First-principles data

orthorhombic RuNiGeSi (Pmn21), -3% uniaxial strain along [100], other dimensions held
functional: DFT (PBEsol)
ΔE vs. the undeformed cell: 10.47 meV/atom
applied uniaxial stress (σ > 0 for tension): -8.527 GPa

trigonal CaZn2P2 (P-3m1), +3% biaxial strain in the (10-10) plane
functional: DFT (PBEsol)
ΔE vs. the undeformed cell: 14.90 meV/atom
avg. in-plane stress (+ = tension): 4.307 GPa

cubic Sr2MgIrO6 (Fm-3m), -3.6% biaxial strain in the (001) plane, other dimensions held
functional: PET-OMat-S (machine-learned potential)
remark: not the ground state
ΔE vs. the undeformed cell: 35.70 meV/atom
avg. in-plane stress (+ = tension): -13.89 GPa

moissanite-6H (silicon carbide), +1% biaxial strain in the (0001) plane
functional: SevenNet-l3i5 (machine-learned potential)
ΔE vs. the undeformed cell: 3.199 meV/atom
avg. in-plane stress (+ = tension): 4.824 GPa

rhombohedral indium(III) oxide, +1% biaxial strain in the (0001) plane
functional: PET-OMat-S+D3(BJ) (machine-learned potential)
ΔE vs. the undeformed cell: 2.372 meV/atom
avg. in-plane stress (+ = tension): 2.923 GPa

orthorhombic KLiAu2S2 (Amm2), +1.6% biaxial strain in the (001) plane
functional: PET-MAD-S 1.6+D3(BJ) (machine-learned potential)
ΔE vs. the undeformed cell: 1.450 meV/atom
avg. in-plane stress (+ = tension): 0.592 GPa

orthorhombic HfSnO4 (Cmmm), +2.4% uniaxial strain along [100]
functional: PET-OMAD-S (machine-learned potential)
ΔE vs. the undeformed cell: 6.984 meV/atom
applied uniaxial stress (σ > 0 for tension): 7.425 GPa

monoclinic Sn3GeSi2N8 (Pm), -1.5% uniaxial strain along [010]
functional: PET-OMat-S (machine-learned potential)
ΔE vs. the undeformed cell: 2.789 meV/atom
applied uniaxial stress (σ > 0 for tension): -4.470 GPa

orthorhombic HfMoP2 (Imm2), -3.6% uniaxial strain along [100]
functional: revTPSS
remark: doubtful: it includes the strain energy of another functional's geometry
ΔE vs. the undeformed cell: 10.77 meV/atom

orthorhombic CdMg3S2Se2 (Cmm2), -0.75% biaxial strain in the (001) plane
functional: DFT (PBE)
ΔE vs. the undeformed cell: 0.451 meV/atom
avg. in-plane stress (+ = tension): -0.374 GPa

Ga2In2AsSb3 (Pm), -2% biaxial strain in the (100) plane
functional: DFT (PBEsol)
ΔE vs. the undeformed cell: 8.903 meV/atom
avg. in-plane stress (+ = tension): -2.242 GPa

W2S3Se (Cm), +2% biaxial strain in the (100) plane
functional: PBE+D3(BJ)
ΔE vs. the undeformed cell: 11.77 meV/atom
avg. in-plane stress (+ = tension): 5.253 GPa

monoclinic Ti3CN2 (P21/m), -1% biaxial strain in the (001) plane
functional: PET-OMat-S (machine-learned potential)
ΔE vs. the undeformed cell: 3.323 meV/atom
avg. in-plane stress (+ = tension): -5.506 GPa

monoclinic NbTi3O8 (C2/m), +1.2% biaxial strain in the (100) plane
functional: DFT (PBEsol)
ΔE vs. the undeformed cell: 2.732 meV/atom
avg. in-plane stress (+ = tension): 3.610 GPa

graphite (C) (P63/mmc), +0.5% biaxial strain in the (0001) plane
functional: DFT-LDA
ΔE vs. the undeformed cell: 1.568 meV/atom
avg. in-plane stress (+ = tension): 6.432 GPa

trigonal CdHgZnS3 (P3m1), +2.25% shear strain between [1-100] and [11-20]
functional: Stillinger-Weber (force field)
ΔE vs. the undeformed cell: 1.364 meV/atom
shear stress component: 0.831 GPa